Calculated properties

1. Y6GaSe5 in C2/m: DFT (r2SCAN) density of states at the Fermi energy 0.36 per eV per atom
2. ZrNbNi2Ge4 in P4mm: DFT (r2SCAN) density of states at the Fermi energy 0.34 per eV per atom
3. La6CuGa5 in Cmmm: DFT (r2SCAN) density of states at the Fermi energy 0.88 per eV per atom
4. Ca3Ir2Zn3 in Cmcm: DFT (r2SCAN) density of states at the Fermi energy 0.34 per eV per atom
5. TcOs in P-6m2: DFT (r2SCAN) density of states at the Fermi energy 0.70 per eV per atom
6. Ti4VAl3 in Pmma: DFT (r2SCAN) density of states at the Fermi energy 0.50 per eV per atom
7. Pd5Cu6Zn in Immm: DFT (r2SCAN) density of states at the Fermi energy 0.31 per eV per atom
8. CaScMg2Pd4 in R-3m: DFT (r2SCAN) density of states at the Fermi energy 0.43 per eV per atom